{"compound": "orthorhombic Ta3MnB7", "space_group": "Cmcm", "method": "r2SCAN", "NN B–B separation [Å]": 1.70, "minimum manganese–boron bond distance d_min [Å]": 2.15, "minimum tantalum–boron bond distance d_min [Å]": 2.37}
{"compound": "orthorhombic Fe3Rh3Ir2", "space_group": "Pmmm", "method": "r2SCAN", "minimum iron–iridium bond distance d_min [Å]": 2.59, "minimum iron–rhodium bond distance d_min [Å]": 2.59, "NN Rh–Rh separation [Å]": 2.68}
{"compound": "monoclinic ZrTi5N6", "space_group": "C2/m", "method": "r2SCAN", "minimum titanium–nitrogen bond distance d_min [Å]": 2.08, "minimum zirconium–nitrogen bond distance d_min [Å]": 2.20}
{"compound": "monoclinic In3ZrS6", "space_group": "P21/m", "method": "r2SCAN", "minimum indium–sulfur bond distance d_min [Å]": 2.43, "minimum zirconium–sulfur bond distance d_min [Å]": 2.68}
{"compound": "orthorhombic La4Au2O", "space_group": "Cmce", "method": "r2SCAN", "minimum lanthanum–oxygen bond distance d_min [Å]": 2.52, "minimum lanthanum–gold bond distance d_min [Å]": 2.93}
{"compound": "monoclinic NaCoMnSe3", "space_group": "P21/m", "method": "r2SCAN", "minimum cobalt–selenium bond distance d_min [Å]": 2.38, "minimum manganese–selenium bond distance d_min [Å]": 2.51, "minimum sodium–selenium bond distance d_min [Å]": 2.99}
{"compound": "tetragonal Sr2PdSn8", "space_group": "P4/mmm", "method": "r2SCAN", "minimum palladium–tin bond distance d_min [Å]": 2.86, "NN Sn–Sn separation [Å]": 3.04, "minimum strontium–tin bond distance d_min [Å]": 3.40}
{"compound": "orthorhombic BaNi2Al", "space_group": "Pmmn", "method": "r2SCAN", "minimum nickel–aluminum bond distance d_min [Å]": 2.42, "minimum barium–nickel bond distance d_min [Å]": 3.05}
{"compound": "monoclinic BaIn(AsO4)2", "space_group": "C2/m", "method": "r2SCAN", "minimum arsenic–oxygen bond distance d_min [Å]": 1.67, "minimum indium–oxygen bond distance d_min [Å]": 2.14, "minimum barium–oxygen bond distance d_min [Å]": 2.75}
{"compound": "orthorhombic ZrInSn", "space_group": "Cmcm", "method": "r2SCAN", "NN In–In separation [Å]": 2.96, "minimum zirconium–tin bond distance d_min [Å]": 2.98}
{"compound": "tetragonal Zr5Fe2Sb", "space_group": "I4/mcm", "method": "r2SCAN", "minimum zirconium–iron bond distance d_min [Å]": 2.73, "minimum zirconium–antimony bond distance d_min [Å]": 3.03}
{"compound": "monoclinic Sr2Zn3(PO4)2(TeO3)2", "space_group": "P21/c", "method": "r2SCAN", "minimum phosphorus–oxygen bond distance d_min [Å]": 1.52, "minimum tellurium–oxygen bond distance d_min [Å]": 1.89, "minimum zinc–oxygen bond distance d_min [Å]": 1.93, "minimum strontium–oxygen bond distance d_min [Å]": 2.53}